Simulation summary

formula	space group	system	method	remark	result
trigonal TiMoS2Se2	P3m1	Sb substitutional on Se (Sb_Se) (next to 3 Ti), site fraction 1/8	rev-vdW-DF2	-	electronic density of states near the Fermi level (within about 0.4 eV) 0.349 states/eV per atom
NbWS4	-	neutral Nb vacancy in a sheet, 36-atom cell	DFT (PBEsol)	doubtful	electronic density of states near the Fermi level (within about 0.4 eV) 0.494 states/eV per atom
MgCuAs	P4/nmm	-	DFT (PBEsol)	-	electronic density of states near the Fermi level (within about 0.4 eV) 0.094 states/eV per atom
monoclinic La3Al11	C2/m	Sn substitutional on Al (Sn_Al) (12-fold site), site fraction 1/22	DFT (PBEsol)	-	electronic density of states near the Fermi level (within about 0.4 eV) 0.409 states/eV per atom
SnMoS2Se2	P3m1	-	DFT (PBEsol)	-	electronic density of states near the Fermi level (within about 0.4 eV) 0.258 states/eV per atom
trigonal Ga5AlN4P2	P3m1	neutral Al-on-Ga antisite defect (Al_Ga) (site 4 of 5), simulation box of 36 atoms	DFT (PBE)	-	electronic density of states near the Fermi level (within about 0.4 eV) 0.066 states/eV per atom
tetragonal BaNiS2	P4/nmm	Al substitutional on Ni (Al_Ni), doped with 12.5% aluminum	DFT (PBEsol)	-	electronic density of states near the Fermi level (within about 0.4 eV) 0.502 states/eV per atom; spin polarization P close to the Fermi level -2.39 %
C15 ZrV2	-	Hf substitutional on Zr (Hf_Zr), doped with 25% hafnium	DFT-LDA	-	electronic density of states near the Fermi level (within about 0.4 eV) 1.675 states/eV per atom
TiMo3C2N2	P-3m1	-	DFT (PBEsol)	-	electronic density of states near the Fermi level (within about 0.4 eV) 0.370 states/eV per atom
cubic CaHgBi	F-43m	neutral O interstitial (O_i), simulation box of 24 atoms	DFT (PBEsol)	-	electronic density of states near the Fermi level (within about 0.4 eV) 0.471 states/eV per atom
monoclinic NbTe2	C2/m	-	r2SCAN meta-GGA	-	electronic density of states near the Fermi level (within about 0.4 eV) 0.375 states/eV per atom
4Hb-TaSe2	P63/mmc	Bi substituting for Se (site 1 of 2), 1 in 24	PBE+D3(BJ)	-	electronic density of states near the Fermi level (within about 0.4 eV) 0.546 states/eV per atom
monoclinic GeSi3C3Sn	Cm	neutral Ge-site vacancy (V_Ge), simulation box of 32 atoms	DFT-LDA	-	electronic density of states near the Fermi level (within about 0.4 eV) 0.108 states/eV per atom
rhombohedral Cs2Rb2Au7Sn2	R3m	-	LAK	-	electronic density of states near the Fermi level (within about 0.4 eV) 0.243 states/eV per atom
tetragonal CuBiOTe	P4/nmm	Sb substitutional on Te (Sb_Te), site fraction 1/8	SCAN	-	electronic density of states near the Fermi level (within about 0.4 eV) 0.170 states/eV per atom
trigonal HfZrBr3Cl3	P31m	Se substitutional on Cl (Se_Cl), doped with 16.7% selenium	DFT-LDA	-	electronic density of states near the Fermi level (within about 0.4 eV) 0.153 states/eV per atom